Calculated properties

tetragonal AgAuIn4 in I422 by WC (remark: doubtful: it includes the strain energy of another functional's geometry) => AgIn2–AuIn2 mixing energy (I4/mcm endmembers as reference) -6.137 meV/atom